RPBE gives a single gallium atom on the (0001) face of zinc (remark: the same calculation in r2SCAN+rVV10 missed its lab check on barriers) an E$_{d}$ (hopping, easiest direction) of 0.020 eV.
HSE06//r2SCAN+rVV10 predicts that an isolated Mg adatom on H-terminated 4H-SiC(0001) (one H per topmost Si) (remark: the same calculation in r2SCAN+rVV10 missed its lab check on barriers; a barrier under about 0.01 eV isn't resolved) has an E$_{d}$ (hopping, easiest direction) of 0.004 eV.
DFT (PBEsol) predicts that a single Ag atom adsorbed on clean InAs(110) (remark: the same calculation in r2SCAN+rVV10 missed its lab check on barriers) has an E$_{d}$ (hopping, easiest direction) of 0.128 eV.
HSE06//r2SCAN+rVV10 gives an individual aluminum adatom on the surface of monolayer 1T-ZrS$_{2}$ (remark: the same calculation in r2SCAN+rVV10 missed its lab check on barriers; the program warned about an electronic state; may depend on the cell and k-mesh) an E$_{d}$ (hopping, easiest direction) of 0.167 eV.
DFT (PBEsol) predicts that an isolated H adatom on clean m-ZrO$_{2}$($\bar{1}$11) (remark: the same calculation in r2SCAN+rVV10 missed its lab check on barriers; it may desorb before it hops) has an E$_{d}$ (hopping, easiest direction) of 1.491 eV.
DFT (PBEsol) gives an individual gold atom adsorbed on the (111) surface of platinum under an equibiaxial compressive strain of 1.5% (remark: not checked against measurements) an E$_{d}$ (hopping, easiest direction) of 0.181 eV.
DFT (PBEsol) gives an individual gold atom adsorbed on the (111) surface of iridium under an equibiaxial compressive strain of 3% (remark: not checked against measurements) an E$_{d}$ (hopping, easiest direction) of 0.153 eV.
DFT (PBEsol) predicts that a single sulfur atom on the (100) face of tungsten (remark: the same calculation in r2SCAN+rVV10 missed its lab check on barriers) has an E$_{d}$ (hopping, easiest direction) of 0.857 eV and a ΔE$_{hop}$, second easiest direction of 0.908 eV.
DFT (PBEsol) gives an isolated Mo adatom on graphene under 3% biaxial tensile strain (remark: the same calculation in r2SCAN+rVV10 missed its lab check on barriers; assumes that the spin changes freely along the path; functionals disagree on its spin) an E$_{d}$ (hopping, easiest direction) of 0.637 eV.
r2SCAN+rVV10 predicts that a single oxygen atom on the (110) face of rhodium (remark: this method missed its lab check on barriers; the slab's magnetism may be an artefact) has an E$_{d}$ (hopping, easiest direction) of 0.554 eV and a ΔE$_{hop}$, second easiest direction of 0.653 eV.
r2SCAN+rVV10 predicts that a single tin atom on the (100) face of iron (remark: this method missed its lab check on barriers) has an E$_{d}$ (hopping, easiest direction) of 0.962 eV and an adatom–surface atom exchange barrier, E$_{ex}$ of 1.084 eV.
RPBE predicts that an individual tungsten atom adsorbed on the (100) surface of copper under an equibiaxial compressive strain of 3% (remark: not checked against measurements; the adatom is metastable, as it's lower once it enters or rearranges the surface; functionals disagree on its spin) has an E$_{d}$ (hopping, easiest direction) of 0.609 eV and an adatom–surface atom exchange barrier, E$_{ex}$ of 0.540 eV.
r2SCAN+rVV10 predicts that an individual nickel adatom on the surface of monolayer 1T-PtSe$_{2}$ (remark: this method missed its lab check on barriers) has an E$_{d}$ (hopping, easiest direction) of 0.423 eV.
RPBE gives a single Co adatom on Al(111) with Si in a quarter of its top layer (remark: not checked against measurements; the adatom is metastable, as it's lower once it enters or rearranges the surface; it's partly embedded in the top layer; the added element's arrangement is assumed) an E$_{d}$ (hopping, easiest direction) of 1.220 eV and an adatom–surface atom exchange barrier, E$_{ex}$ of 0.020 eV.
rev-vdW-DF2 predicts that a single Mg atom adsorbed on clean TiC(100) (remark: the same calculation in r2SCAN+rVV10 missed its lab check on barriers) has an E$_{d}$ (hopping, easiest direction) of 0.221 eV.
DFT (PBEsol) gives a single Mo adatom on Ti(0001) under 3% of biaxial tension (remark: not checked against measurements; a lower route may have been missed; functionals disagree on its spin) an E$_{d}$ (hopping, easiest direction) of 0.215 eV.
r2SCAN+rVV10 predicts that a single tin atom on the (110) face of tantalum (remark: this method missed its lab check on barriers) has an E$_{d}$ (hopping, easiest direction) of 0.272 eV.
rev-vdW-DF2 predicts that a single O atom adsorbed on clean WC(0001) with W as the outermost layer (remark: the same calculation in r2SCAN+rVV10 missed its lab check on barriers) has an E$_{d}$ (hopping, easiest direction) of 1.014 eV.
RPBE predicts that a lone Co adatom on Co(0001) precovered with 0.25 ML of Cl (remark: not checked against measurements; the adatom is only metastable, as it can enter the surface; a lower route may have been missed; the adatom is metastable, as it's lower once it enters or rearranges the surface; it may sink or react before it hops; the added element's arrangement is assumed) has an E$_{d}$ (hopping, easiest direction) of 0.533 eV.
RPBE gives an individual silver atom adsorbed on the (110) surface of molybdenum under an equibiaxial compressive strain of 1.5% (remark: not checked against measurements) an E$_{d}$ (hopping, easiest direction) of 0.134 eV.
r2SCAN+rVV10 gives a single V adatom on bare TiN(100) (remark: this method missed its lab check on barriers; the program warned about an electronic state) an E$_{d}$ (hopping, easiest direction) of 0.403 eV.
RPBE predicts that one Co adatom on strained Ni(111) (ε$_{xx}$ = ε$_{yy}$ = +1.5%) (remark: not checked against measurements) has an E$_{d}$ (hopping, easiest direction) of 0.101 eV.
HSE06//r2SCAN+rVV10 predicts that a single Ni adatom on monolayer WSe2 under 3% of biaxial tension (remark: the same calculation in r2SCAN+rVV10 missed its lab check on barriers; the adatom is metastable, as it's lower once it enters or rearranges the surface) has an E$_{d}$ (hopping, easiest direction) of 0.915 eV.
HSE06//r2SCAN+rVV10 gives an isolated Pd atom adsorbed on the clean α-Al$_{2}$O$_{3}$(0001) surface (remark: the same calculation in r2SCAN+rVV10 missed its lab check on barriers) an E$_{d}$ (hopping, easiest direction) of 0.347 eV.